Relaxed structures from a DFT study of an O vacancy near the interface of HfO2/SiO2 on Si0.75Ge0.25(001) strained to Si

They can include metastable forms and reference structures, such as a clean host or a free molecule. Learned potentials proposed many of the starting structures, and made any amorphous part.

A periodic cell (Ge44H8Hf66O259Si200), relaxed in HSE06:
577
Lattice="10.8885 10.8885 0 -10.8885 10.8885 0 1.0626 -0.3853 38.1647" pbc="T T T"
O -8.03 13.643 0.101
O 2.858 13.643 0.103
O -2.554 8.126 0.154
Si -1.397 9.265 0.217
Si -6.831 14.743 0.237
Si 4.057 14.743 0.239
O -2.554 19.015 0.153
Si -1.397 20.155 0.215
Si 1.61 1.741 0.342
Si 2.013 7.061 0.301
Si -6.8 9.389 0.304
Si 4.085 9.388 0.299
Si 1.61 12.63 0.343
Si 2.016 17.952 0.302
Si -3.668 6.98 0.419
Si -3.667 17.869 0.416
Si -1.739 3.564 0.512
Si -3.382 12.684 0.51
Si 7.507 12.686 0.511
Si -1.739 14.45 0.51
Si 0.264 8.139 1.519
Si 0.265 19.029 1.517
Si 3.076 5.501 1.648
Ge 5.605 8.181 1.649
Ge -8.046 10.944 1.565
Ge 2.842 10.943 1.563
Si -5.2 13.663 1.632
Si 5.689 13.663 1.634
Si 3.077 16.39 1.65
Ge -5.282 8.181 1.655
Si -2.366 10.932 1.653
Si 8.523 10.933 1.651
Ge 0.08 2.754 1.779
Ge -2.569 5.386 1.755
Ge 0.079 13.643 1.779
Ge -2.569 16.274 1.751
Ge 1.568 4.211 3.013
Si -1.057 6.785 2.974
Si -9.355 9.523 2.988
Si 1.533 9.523 2.988
Ge -3.855 9.612 2.997
Ge 7.031 9.612 2.99
Si -6.576 12.259 2.954
Si 4.312 12.258 2.953
Ge 1.567 15.1 3.013
Si -1.057 17.673 2.968
Si -6.541 6.799 3.122
Si 4.348 6.8 3.117
Si -1.108 1.288 3.185
Si -3.962 4.094 3.154
Si -1.108 12.177 3.185
Si -3.961 14.983 3.151
Si -2.526 2.713 4.438
Si -7.961 8.2 4.383
Ge -2.462 8.154 4.368
Si 2.929 8.2 4.381
Si -5.261 10.933 4.396
Si 5.627 10.93 4.393
Ge -7.939 13.623 4.371
Si -2.527 13.604 4.436
Ge 2.949 13.621 4.37
Ge -2.465 19.042 4.358
Si -5.226 5.473 4.534
Si 0.215 5.506 4.455
Si -10.615 10.844 4.487
Si 0.274 10.845 4.486
Si -5.225 16.363 4.529
Si 0.212 16.395 4.452
Si -1.14 4.093 5.795
Si 4.276 4.107 5.797
Si -3.831 6.828 5.843
Si 1.585 6.855 5.765
Si -6.59 9.548 5.783
Si -1.124 9.521 5.791
Si 4.301 9.547 5.782
Si -9.284 12.256 5.818
Si -3.894 12.261 5.766
Si 1.605 12.255 5.819
Si 6.993 12.256 5.765
Si -1.142 14.984 5.793
Si 4.274 14.991 5.799
Si -3.83 17.718 5.835
Si 1.581 17.743 5.765
Si -1.129 20.405 5.784
Ge 8.375 10.89 7.148
Si 0.227 2.733 7.176
Si -2.462 5.468 7.192
Ge 2.927 5.486 7.176
Si -5.215 8.198 7.183
Ge 0.208 8.152 7.189
Si 5.677 8.197 7.18
Si -7.908 10.932 7.184
Ge -2.512 10.897 7.151
Si 2.983 10.929 7.183
Ge -5.255 13.614 7.161
Si 0.226 13.623 7.173
Ge 5.631 13.606 7.16
Si -2.465 16.361 7.188
Ge 2.92 16.369 7.173
Ge 0.2 19.038 7.186
Si -1.133 1.366 8.538
Si -1.131 12.264 8.542
Ge -3.873 4.114 8.562
Si 1.561 4.111 8.559
Si -6.557 6.818 8.555
Si -1.143 6.801 8.61
Si 4.345 6.819 8.56
Si -3.861 9.542 8.572
Si 7.028 9.536 8.575
Ge -9.306 9.57 8.561
Ge 1.597 9.566 8.569
Si -6.577 12.264 8.596
Si 4.313 12.256 8.6
Ge -3.872 15.014 8.564
Si 1.557 14.994 8.562
Si -1.147 17.688 8.612
Si 2.969 2.803 9.91
Si -5.177 10.925 9.946
Si 0.166 10.891 9.925
Si 11.049 10.891 9.933
Si 2.965 13.68 9.91
Ge -2.51 2.688 9.973
Si -5.243 5.47 9.957
Si 0.233 5.456 9.964
Si 5.656 5.478 9.974
Ge -7.912 8.173 9.973
Si -2.511 8.186 9.952
Ge 3.003 8.175 9.986
Si 8.381 8.186 9.959
Si 5.712 10.914 9.952
Ge -2.507 13.598 9.976
Si 0.223 16.337 9.966
Si 1.57 1.407 11.131
Si 1.577 12.278 11.139
Si -1.17 4.126 11.286
Si -3.894 6.837 11.289
Si 7.016 6.838 11.312
Si -6.495 9.564 11.289
Si 4.422 9.556 11.326
Si -1.164 15.016 11.316
Si 1.571 17.694 11.349
Si 4.329 4.119 11.376
Si 1.595 6.806 11.352
Si -1.175 9.543 11.361
Si 9.71 9.539 11.377
Si -3.869 12.238 11.416
Si 7.019 12.216 11.427
Si 4.325 15 11.365
Ge 0.193 2.68 12.539
Ge -7.907 11.008 12.501
Ge 2.985 10.99 12.521
Ge 0.192 13.537 12.55
Ge -2.547 5.483 12.694
Si 3.018 5.545 12.739
Si 0.227 8.179 12.692
Ge -2.523 16.393 12.739
Si 2.994 16.421 12.712
Si 0.212 19.059 12.715
Ge -5.193 8.196 12.757
Ge 5.753 8.199 12.809
Si 8.352 10.842 12.843
Si -2.537 10.858 12.809
Si -5.204 13.635 12.786
Si 5.675 13.618 12.776
Ge 1.582 4.087 13.894
Si -9.234 9.612 13.853
Si 1.675 9.582 13.882
Ge 1.597 14.942 13.882
Si 9.776 12.235 14.043
Si -1.139 6.852 14.08
Si -6.586 12.228 14.079
Si -1.097 12.191 14.064
Si 4.32 12.205 14.092
Si -6.653 6.928 14.191
Si 4.298 6.919 14.227
Si -3.874 15.009 14.182
Si 6.986 15.006 14.161
Si -1.121 17.749 14.169
Ge -3.846 9.523 14.36
Ge 7.123 9.48 14.472
Si 2.646 2.5 15.231
Si 0.03 5.213 15.235
Si 2.661 13.37 15.239
Si 0.065 16.067 15.241
Si 0.542 0.201 15.253
Si -2.179 2.979 15.315
Si -7.645 8.789 15.346
Si 0.569 11.05 15.298
Si -2.157 13.841 15.316
Si 3.288 8.768 15.367
Si -5.831 10.424 15.4
Si 5.096 10.41 15.425
Si -5.048 5.772 15.453
Si 5.905 5.77 15.517
Si -2.629 7.828 15.637
O 1.572 1.374 15.725
O 1.582 12.252 15.739
O -1.072 4.104 15.791
O -1.037 14.952 15.793
O -3.817 6.748 15.899
Si 8.373 7.779 15.904
O 7.133 6.708 16.071
H 0.787 5.819 16.348
H 0.838 16.653 16.355
O 3.056 3.281 16.59
O -2.725 13.069 16.64
O 8.162 13.091 16.646
O 3.06 14.179 16.585
O 0.243 21.156 16.643
O 0.318 10.231 16.7
O 2.493 8.641 16.83
H -5.589 10.849 16.808
H 5.287 10.862 16.834
O 2.428 19.563 16.8
O 5.106 5.361 16.878
O 5.109 16.307 16.867
O -1.976 8.068 17.128
Si 1.191 20.25 17.618
Si 1.291 9.355 17.677
O 6.453 14.441 18.031
Si 2.568 3.341 18.126
Si -3.043 13.567 18.143
Si 7.838 13.611 18.143
Si 2.571 14.273 18.121
O -4.436 14.386 18.058
O -0.931 16.763 18.094
O 1.055 3.959 18.24
O -0.841 5.909 18.174
O 1.046 14.867 18.222
Si -1.249 18.358 18.188
O 0.183 19.125 18.196
Si 5.294 4.599 18.281
Si 5.295 15.541 18.267
Si -1.087 7.496 18.367
O 0.344 8.248 18.379
O -1.687 3.477 18.635
O -1.683 14.324 18.637
O -8.269 12.741 18.726
O 3.813 4.158 18.803
Si -0.398 4.478 18.809
O -9.057 10.226 18.828
O 1.974 10.265 18.826
O 2.656 12.804 18.759
O 3.806 15.118 18.781
Si -0.423 15.367 18.772
O -3.431 12.338 19.09
O 7.426 12.397 19.102
O 5.926 5.532 19.442
O -4.959 5.563 19.448
Si -8.903 11.608 19.668
Si 2.05 11.64 19.679
O -1.957 18.637 19.676
O -1.868 7.741 19.794
O 0.499 1.26 20.048
O 0.539 12.128 20.037
O -4.241 10.046 20.126
O 6.6 10.089 20.108
O -0.21 15.629 20.339
O -0.189 4.701 20.382
Si -3.375 11.407 20.395
Si 7.472 11.444 20.392
O -1.784 11.124 20.61
O 9.061 11.139 20.594
Si -4.531 5.177 20.962
O -8.036 11.428 21.013
O 2.906 11.462 21.029
Si -4.535 16.055 20.961
Si -0.564 1.016 21.211
O -3.091 4.525 21.244
Si -0.519 11.905 21.208
O -3.099 15.396 21.247
Si -1.727 18.861 21.283
Si -1.71 7.976 21.391
Hf 5.964 8.793 21.433
Hf -4.916 8.78 21.455
O 6.341 6.647 21.645
O -5.642 15.036 21.595
O 5.254 15.039 21.592
O -4.54 6.648 21.664
O -0.538 19.791 21.672
O 3.218 5.751 21.826
O -0.557 8.938 21.79
O -3.849 12.08 21.775
O 7.014 12.108 21.781
O 3.23 16.64 21.822
Hf -1.204 4.449 21.987
O -6.764 8.222 22.038
O 4.126 8.221 22.029
O -0.872 13.295 22.04
Hf -1.197 15.349 21.959
O -0.9 2.399 22.059
O 7.833 8.554 22.131
O -1.618 17.454 22.148
O -1.596 6.562 22.233
O -3.062 8.545 22.2
O 2.824 3.135 22.325
O 1.533 7.701 22.312
O 2.826 14.033 22.329
O 1.532 18.572 22.293
Si 3.855 4.36 22.35
Si 3.864 15.251 22.352
Si 2.993 7.182 22.526
O 10.957 11.133 22.489
O 0.138 11.162 22.491
Si 2.992 18.067 22.525
O 5.399 10.245 22.729
O -5.512 10.253 22.724
Hf -7.789 11.905 22.919
Hf 3.109 11.92 22.938
Hf 0.651 20.097 23.243
O 0.362 4.795 23.307
Hf 0.68 9.232 23.295
O 0.366 15.693 23.292
O -8.346 9.944 23.43
O 2.578 9.952 23.442
Hf -3.327 17.52 23.447
Hf -3.336 6.627 23.488
Hf -4.338 11.728 23.667
Hf 6.55 11.733 23.676
O -6.028 12.812 23.717
O 4.863 12.821 23.731
O 1.544 1.801 23.853
O 1.559 12.707 23.88
O 3.813 4.59 24.004
O -4.444 5.002 23.984
O 3.816 15.486 24.005
O -4.436 15.899 23.971
Hf -0.487 1.525 24.11
O -2.06 4.856 24.108
Hf -0.477 12.43 24.1
O -2.507 12.87 24.143
O -2.055 15.757 24.074
O 3.332 7.203 24.197
O -5.037 7.603 24.201
O 5.864 7.603 24.186
O 8.373 12.861 24.158
O 3.32 18.093 24.197
Hf 1.814 3.813 24.326
Hf -6.48 9.187 24.274
Hf 4.427 9.183 24.277
Hf 1.817 14.717 24.326
O 0.553 7.821 24.821
O 0.543 18.707 24.796
Hf -0.485 6.025 24.886
O -2.183 7.433 24.941
O -0.269 10.611 24.89
O 10.609 10.596 24.89
Hf -0.489 16.911 24.879
O -2.185 18.32 24.916
O -4.696 10.149 25.039
O 6.194 10.151 25.048
Hf 5.023 5.913 25.135
Hf 5.016 16.801 25.148
O -7.207 11.206 25.205
O 3.686 11.219 25.225
Hf -3.411 14.493 25.157
Hf 7.471 14.489 25.174
O 0.094 3.049 25.413
O 0.088 13.953 25.41
O 1.355 5.473 25.607
O 1.349 16.367 25.607
O -4.336 12.561 25.667
O 6.545 12.56 25.684
Hf -6.373 13.068 25.845
Hf 4.51 13.071 25.866
O 2.688 2.988 26.038
O 2.687 13.894 26.045
O -5.326 14.887 26.073
O 5.558 14.892 26.092
Hf 2.138 7.305 26.164
O -7.206 8.765 26.175
O 3.688 8.767 26.176
Hf 2.127 18.2 26.157
O -4.212 6.261 26.486
O 6.674 6.263 26.479
O 3.738 6.017 26.659
O -2.299 9.761 26.673
O 8.583 9.757 26.67
O 3.726 16.912 26.662
O -1.12 5.989 26.763
O -1.13 16.879 26.752
Hf -2.607 7.573 26.939
Hf 8.278 7.573 26.923
Hf -0.38 10.421 26.944
Hf 10.503 10.415 26.94
Hf -4.085 10.636 26.899
Hf 6.801 10.637 26.909
O 1.433 0.761 27.011
O 1.262 9.113 27.027
O 1.439 11.656 27.015
O 1.257 19.998 27.021
O -2.926 3.745 27.067
Hf -7.891 10.462 27.058
Hf 2.999 10.461 27.065
O -2.924 14.635 27.054
O -0.975 12.338 27.197
O 9.907 12.333 27.197
Hf 0.917 2.699 27.314
Hf 0.917 13.595 27.311
O -6.217 11.776 27.487
O 4.67 11.778 27.505
O -4.402 8.817 27.714
O 6.483 8.815 27.716
Hf -4.397 15.8 28.045
Hf -4.398 4.911 28.055
O 1.924 6.891 28.219
O -0.932 7.925 28.177
O 1.913 17.779 28.216
O -0.934 18.815 28.165
O -3.65 12.023 28.325
O 7.241 12.02 28.336
O -0.522 3.903 28.356
O -0.524 14.797 28.351
O 2.225 3.774 28.47
Hf -2.037 13.38 28.528
Hf 8.853 13.377 28.534
O 2.223 14.667 28.474
Hf 3.362 5.459 28.644
O -5.996 14.561 28.618
O 4.89 14.561 28.63
Hf 3.355 16.354 28.646
O -2.882 6.166 28.703
O -2.884 17.056 28.695
Hf -0.949 5.849 28.902
Hf -0.952 16.743 28.896
O -5.692 6.392 28.999
O 5.2 6.388 28.999
O -8.135 9.707 29.02
O 2.755 9.706 29.028
O -0.282 10.32 29.024
O 10.602 10.318 29.024
Hf 0.815 8.501 29.13
Hf 0.812 19.391 29.127
Hf -5.311 12.762 29.351
Hf 5.579 12.762 29.36
O 0.906 1.859 29.514
Hf -5.134 8.329 29.545
Hf 5.757 8.324 29.548
O 0.907 12.751 29.518
O -3.606 14.349 29.559
O 7.282 14.346 29.567
O -5.504 10.477 29.797
O 5.388 10.475 29.804
O -7.174 12.388 30.048
O 3.716 12.387 30.057
O 0.162 6.926 30.266
O 0.152 17.821 30.264
Hf 2.342 2.962 30.356
O -1.64 12.748 30.415
O 9.251 12.747 30.422
Hf 2.344 13.853 30.357
O 2.88 5.094 30.528
O -3.523 8.215 30.531
O 7.368 8.212 30.533
O 2.877 15.988 30.531
Hf -7.301 10.356 30.672
Hf 3.593 10.356 30.678
Hf -0.009 11.366 30.736
Hf 10.878 11.364 30.735
O -1.356 4.633 30.916
O -1.356 15.522 30.914
O -6.489 8.476 31.049
O 0.89 9.347 31.038
O 0.896 20.237 31.036
O 4.402 8.473 31.053
O -5.044 13.372 31.395
O 5.845 13.371 31.403
Hf -2.972 14.118 31.549
Hf 7.917 14.118 31.556
O 1.936 0.836 31.756
O 1.056 3.675 31.821
O 1.935 11.722 31.76
O 1.057 14.564 31.822
Si -0.313 4.482 32.128
Si -3.182 8.404 32.096
Si 7.707 8.403 32.098
Si -0.313 15.371 32.126
O 3.505 3.379 32.215
O -3.82 4.912 32.248
O 3.505 14.27 32.216
O -3.82 15.8 32.244
Hf 0.265 7.854 32.299
Hf 0.266 18.745 32.297
O 2.393 7.202 32.417
O -1.723 7.841 32.351
O -1.016 10.981 32.433
O 9.873 10.975 32.433
O 2.392 18.093 32.417
O -1.723 18.73 32.355
O -3.428 9.947 32.482
O 7.46 9.945 32.485
Hf 2.51 5.176 32.613
Hf 2.51 16.067 32.615
Si -6.065 13.477 32.668
Si 4.821 13.478 32.672
O 0.347 5.8 32.77
O -3.079 12.59 32.791
O 7.811 12.587 32.794
O 0.347 16.691 32.767
O -4.385 7.583 32.912
O 6.504 7.581 32.914
O -7.683 9.832 32.854
O 3.208 9.83 32.857
O -6.645 11.999 33.033
O 4.241 12 33.038
O 4.731 5.944 33.102
Hf -6.838 7.945 33.118
Hf 4.051 7.943 33.119
Si -2.482 11.131 33.086
Si 8.407 11.128 33.088
Si -8.152 11.354 33.145
Si 2.735 11.352 33.148
O 4.73 16.835 33.103
O -1.114 3.573 33.241
O -1.114 14.462 33.24
Si -4.511 5.934 33.253
Si 6.378 5.932 33.252
O -5.464 14.185 34.007
O 5.423 14.187 34.011
O 0.293 8.7 34.094
O 0.295 19.589 34.093
O 1.918 0.777 34.463
O 1.918 11.662 34.467
O 2.441 5.192 34.575
O 2.44 16.084 34.576
O -3.702 5.84 34.667
O -2.624 10.947 34.708
O 8.265 10.945 34.711
O -3.699 16.725 34.664
Si -0.903 3.419 34.899
Si -0.902 14.308 34.898
O 3.418 7.601 34.975
O 3.418 18.492 34.974
O 0.623 2.871 35.245
O 0.623 13.759 35.244
O -1.262 4.894 35.44
O -1.625 7.449 35.412
O -2.088 13.374 35.431
O 8.8 13.373 35.432
O -1.259 15.782 35.439
O -1.624 18.338 35.41
O 3.488 2.518 35.495
Si -0.13 8.122 35.529
O 3.487 13.406 35.497
Si -5.777 13.664 35.537
Si 5.111 13.664 35.54
Si -0.129 19.011 35.528
Si 1.957 1.941 35.599
Si -2.402 6.048 35.629
Si 2.444 6.439 35.599
Si 1.957 12.829 35.601
Si -2.4 16.936 35.627
Si 2.445 17.331 35.599
Si -3.079 12.116 35.724
Si 7.809 12.115 35.724
O -4.689 12.442 35.665
O 6.199 12.442 35.666
O 0.939 6.965 35.88
O 0.94 17.857 35.883
O -0.068 9.188 36.785
O -5.443 14.651 36.794
O 5.446 14.651 36.797
O -0.069 20.079 36.783
O 1.876 1.241 37.056
O 2.85 5.871 37.07
O -3.016 5.981 37.13
O 1.875 12.13 37.059
O 2.853 16.763 37.07
O -3.015 16.87 37.126
O -2.771 11.657 37.231
O 8.117 11.658 37.232
H -5.085 9.58 37.263
H 5.797 9.578 37.258
H -0.188 3.619 37.358
H -0.188 14.504 37.356
O -6.847 7.907 37.991
O 4.036 7.907 37.989
